First-principles data

compound	space group	theory	result	expt.
As₂Sc₂Se₂Zr	P2₁/m	r²SCAN+rVV10	volume per atom 23.0 Å³ per atom	-
ordered Hf₀.₅Ti₀.₅O₂	P2/c	DFT-r2SCAN	calculated density 7.26 g/cm^3; energy above the convex hull of competing phases 19 meV per atom; atomisation energy per atom 7.28 eV/atom	Hf0.5Ti0.5O2 (Pbcn): density = 7.21 g/cm³